DFT results

Formula; Space group; System; Method; Remark; CBM effective mass [m₀]; experimental value
Cl; Cmce; +1.5% uniaxial strain along [100]; r2SCAN+D3(BJ); -; 2.46; -
calcium lutetium zirconium oxide (CaLu2ZrO6); R3; -; DFT (PBEsol); -; 0.55; -
LiBa2O6Br; Fm-3m; -; DFT (PBEsol); -; 0.48; -
cesium potassium rubidium oxide (Cs3KRb2O6); Imm2; (001) biaxial strain, ε = +2.4%; HSE06 hybrid DFT; -; 0.67; -
K2NaNF6; Fm-3m; -; r2SCAN+D3(BJ); -; 1.51; -
GeS2; P21/c; -; r2SCAN+D3(BJ); -; 0.73; -
C3H9BrSn; P21/m; -; HLE17; doubtful; 0.90; -
V2Si2O7; Fd-3m; -; r2SCAN meta-GGA; -; 1.50; -
thallium zinc tin selenide (Tl2ZnSnSe4); I-42m; -; DFT (PBEsol); doubtful: the gap is so narrow that the bands may be inverted; 0.37; -
wurtzite ZnO; -; (10-10) in-plane biaxial strain of +2.4%, no out-of-plane cell relaxation; SCAN+rVV10; -; 0.17; unstrained ZnO (P63mc): electron mass = 0.28 m_e (density-of-states)
ZnGaNO; Pca21; -1.5% uniaxial deformation along [100]; DFT (PBEsol); -; 0.16; -
Pb5HgSeTe5; P3m1; -; TASK; doubtful; 0.21; -
W2MoSe4Te2; P3m1; -; TASK; -; 0.44; -
magnesium silver zirconium selenide (MgAg2ZrSe4); I-4; (001) in-plane biaxial strain of +3.6%, no out-of-plane cell relaxation; HSE06 hybrid DFT; -; 0.69; -
In2Al4As5Bi; P3m1; -; r2SCAN meta-GGA; doubtful: the gap is so narrow that the bands may be inverted; 0.07; -
β-oxygen (O); -; -; DFT-LDA; -; 2.52; -
Y2S2Se; Immm; -; DFT-LDA; -; 0.41; -
aluminum titanium oxide (Al2Ti2O7); C2/m; -; r2SCAN meta-GGA; -; 1.71; -
C6H7N3O3; P21/c; (001) biaxial strain, ε = +0.8%; HSE06+D3(BJ); -; 4.44; -
BaP2O4H4; Ccce; -1% uniaxial deformation along [001]; HSE06+D3(BJ); -; 0.71; -
Na2TlSbO4; I-42m; -; r2SCAN meta-GGA; -; 0.89; -
hexagonal SrNiO3; P63/mmc; -; HSE06 hybrid DFT; -; 1.26; -
C22H10Cl4N2; P-1; at 6 GPa; optB88-vdW; -; 1.11; -
Hg3Cd5S7Se; P3m1; -; BEEF-vdW; -; 0.06; -